Computed values

the gas-phase dissociation CF3CHFCF3 → CF3CHF + CF3, parent molecule: 1,1,1,2,3,3,3-heptafluoropropane by PBE0-D3(BJ)//ωB97X-D3(BJ) (remark: not checked against measurements) -> bond dissociation energy at 0 K 3.72 eV
gas-phase dissociation SiH3Me → SiH2Me + H by ωB97M-V//ωB97X-D3(BJ) (remark: not checked against measurements) -> bond dissociation energy at 0 K 3.96 eV
gas-phase dissociation tBuCHO → tBu + HCO, parent molecule: 2,2-dimethylpropanal by PBE0-D3(BJ)//ωB97X-D3(BJ) (remark: not checked against measurements) -> bond dissociation energy at 0 K 3.26 eV
splitting of a free CuCl(OH2) molecule into neutral Cu(OH2) and Cl fragments by r2SCAN-D4//ωB97X-D3(BJ) (remark: not checked against measurements) -> bond dissociation energy at 0 K 4.78 eV
gas-phase dissociation AsEt2 → AsEt + C2H5 by PBE0-D3(BJ)//ωB97X-D3(BJ) (remark: not checked against measurements) -> bond dissociation energy at 0 K 2.39 eV
splitting of a free In(O)H molecule into neutral InH and O fragments by r2SCAN-D4//ωB97X-D3(BJ) (remark: not checked against measurements) -> bond dissociation energy at 0 K 3.59 eV
the gas-phase dissociation MoO → Mo + O by ωB97M-V//ωB97X-D3(BJ) (remark: not checked against measurements) -> bond dissociation energy at 0 K 5.16 eV
the gas-phase dissociation CHFCl → CHCl + F by r2SCAN-D4//ωB97X-D3(BJ) (remark: not checked against measurements; a ground state's spin is unsure) -> bond dissociation energy at 0 K 4.98 eV
splitting of a free AsOBr molecule into neutral AsBr and O fragments by B2GP-PLYP-D3(BJ)//ωB97X-D3(BJ) (remark: not checked against measurements) -> bond dissociation energy at 0 K 5.14 eV
the gas-phase dissociation Cu(acac)(N2) → Cu(N2) + acac, acac: acetylacetonato by ωB97M-V//ωB97X-D3(BJ) (remark: not checked against measurements; a ligand is only loosely held, with no true bond) -> bond dissociation energy at 0 K 4.06 eV
gas-phase dissociation PtCp(OH) → Pt(OH) + Cp by B2GP-PLYP-D3(BJ)//ωB97X-D3(BJ) (remark: not checked against measurements) -> bond dissociation energy at 0 K 3.74 eV
the gas-phase dissociation Hf(vinyl)4 → Hf(vinyl)3 + C2H3 by B2GP-PLYP-D3(BJ)//ωB97X-D3(BJ) (remark: not checked against measurements) -> bond dissociation energy at 0 K 3.80 eV